Computed values

formula  case  theory  remark  ground-state Bader charge of Mo [e]  Bader charge on Mo in the core-hole state, including the charge of the hole [e]  initial-state ΔBE(Mo 3d5/2) range across like atoms (max − min) [eV]
clean Mo(110) surface  surface Mo atom (bonded to 10 Mo, and to Ti of the adsorbate; level with the adsorbate-free surface's top heavy atom; one of 2 alike) beside the adsorbed product of the step TiCl2* → TiCl* + Cl* (earlier: TiCl4 dissociates at its bond to Cl, then the fragment gives Cl to the face), coverage 0.89 per nm²  r²SCAN on r²SCAN+rVV10 geometries  the product may have lower forms  -0.22  -0.68  0.06